{"compound": "InGaZnO4 (amorphous)", "system": "O atom (bonded to 2 In and 2 Zn; 3.19 Å from the defect) at an O vacancy holding one H (charge -1; as H on metal; the missing O was bonded to 2 In and 2 Zn; nearest metals In at 2.0 Å, Zn at 2.0 Å, In at 2.5 Å, Zn at 2.8 Å and Ga at 3.6 Å)", "method": "DFT-r2SCAN", "remark": "such values missed their lab check; a learned potential made the glass; it may ionize in a larger cell; metals trap two of the electrons, and in HSE06 such forms are almost never as stable as charge +1", "C_Q(¹⁷O) [MHz]": -3.12, "η (EFG)": 0.39}